DFT results

## orthorhombic Ga2Al2IrCo3 [Pmmm]
DFT-LDA results
remark: doubtful: it includes the strain energy of another functional's geometry
energy of mixing from Co3IrAl4 and Co3IrGa4 in the Pmmm structure: 1.303 meV/atom